First-principles data

Task: estimate the r²SCAN result for Y$_{6}$NbSe$_{12}$ (space group R-3, #148) (-3% (0001) biaxial strain).
Answer: a-axis lattice constant 11.90 Å, c 12.10 Å, density 5.282 g/cm3, average nearest-neighbor distance 2.678 Å, shortest bond length from Y to its first coordination sphere 2.745 Å and first-shell Y bond distance (max.) 3.099 Å

Q: What does PBEsol+DMFT give for CrPt$_{3}$Te$_{8}$ (space group C2/m, #12)?
A: The maximum long-time d-shell magnetic moment in the paramagnetic phase is 3.334 Bohr magnetons and the largest equal-time local magnetic moment of any d shell is 3.553 Bohr magnetons.

Task: estimate the PBEsol result for Ce2MoO6 (space group I-42m).
Answer: density 5.756 g/cm3, average nearest-neighbor distance 2.030 Å, a-axis lattice constant 4.137 Å, c 15.92 Å and mean bond length between the Ce site and its 6 nearest neighbours 2.341 Å

Q: What does r²SCAN give for Hf$_{2}$IrSi$_{2}$ (space group C2/m, #12)?
A: The shortest bond length from Hf to its first coordination sphere is 2.681 Å and the first-shell Hf bond distance (max.) is 3.442 Å.